Simulation summary

Formula	Symmetry	Case	Functional	Remark	ΔEf [eV]
BaCe2ZnS5	I4/mcm	neutral Vac_Ba, 36-atom cell, from the pure elements	MACE-MPA-0 (machine-learned potential)	-	3.89
W2CrS4Se2	P3m1	neutral Cr_i, 36-atom cell, from the pure elements	PET-OMat-S (machine-learned potential)	doubtful: it includes the strain energy of another functional's geometry	1.99
Y8SbAs3Te4	R-3m	neutral Sb_As, 32-atom cell, from the pure elements	PET-OMAD-S (machine-learned potential)	-	0.92
Pb4Cd3SnSe8	Pm	neutral Li_i, 32-atom cell, from the pure elements	TM	doubtful: it includes the strain energy of another functional's geometry	-0.47
ZnSb2Te	R3m	neutral H interstitial, 28-atom cell, from the pure elements	PET-MAD-S 1.6+D3(BJ) (machine-learned potential)	-	0.93
TiNb2As	P1	neutral Vac_Ti, 32-atom cell, from the pure elements	r2SCAN+SOC	doubtful: it includes the strain energy of another functional's geometry	2.67
YTa2N4	Cmcm	neutral Vac_Y, 42-atom cell, from the pure elements	HSE06	doubtful: it includes the strain energy of another functional's geometry	4.42
Sr2In2Bi2As	C2/m	neutral As vacancy, 28-atom cell, from the pure elements	r2SCAN	-	2.00
InAl3P3As	Pmm2	neutral Vac_P (site 3 of 3), 64-atom cell, from the pure elements	LDA	doubtful: it includes the strain energy of another functional's geometry	4.43
NbW3S6Se2	P-6m2	neutral W_i, 36-atom cell, from the pure elements	r2SCAN+rVV10	-	1.89
Sc2Ir2O7	Fd-3m	neutral Vac_O (next to 4 Sc), 44-atom cell, from the pure elements	r2SCAN	doubtful	4.57
Al2Te2ClBr	Cm	neutral Al vacancy (next to 1 Br), 36-atom cell, from the pure elements	r2SCAN+D3(BJ)	doubtful	3.53
La2Rh3Co2B4	Fmmm	neutral La vacancy, 33-atom cell, from the pure elements	PBEsol	-	3.19
Ba3In5	P6_3/mmc	neutral Vac_In (10-fold site), 32-atom cell, Ba-rich	r2SCAN+SOC	-	0.66
In6Al2N5P3	Cm	neutral Vac_P (site 2 of 3), 32-atom cell, from the pure elements	PBEsol	-	1.07
La4Pt3Au	Pmm2	neutral Au_i, 32-atom cell, from the pure elements	PET-OMat-S (machine-learned potential)	-	0.88
TaTi2C2Si	P-3m1	neutral Ti-on-Si antisite, 48-atom cell, from the pure elements	PBEsol	-	1.71
InGaN2	Pc	neutral Vac_Ga (site 1 of 2), 32-atom cell, from the pure elements	PBEsol	-	7.46
half-Heusler YbPtSb	-	neutral Yb_Pt, 24-atom cell, from the pure elements	PET-OMat-S (machine-learned potential)	-	5.05
TaNbRu6	I4/mmm	neutral Vac_Ta, 32-atom cell, from the pure elements	SevenNet-0 (machine-learned potential)	-	3.72
HfZrTa2Te8	P-3m1	neutral Te_i, 36-atom cell, from the pure elements	TM	doubtful: it includes the strain energy of another functional's geometry	1.27
Hf5S8Se2	P3m1	neutral Vac_Se (site 2 of 2), 45-atom cell, from the pure elements	LDA	doubtful: it includes the strain energy of another functional's geometry	3.22
TaNb2N3	Imm2	neutral Ta vacancy, 24-atom cell, from the pure elements	r2SCAN-L	doubtful: it includes the strain energy of another functional's geometry	3.73
LaGa3	P6_3/mmc	neutral Vac_La, 24-atom cell, Ga-rich	LDA	doubtful: it includes the strain energy of another functional's geometry	1.99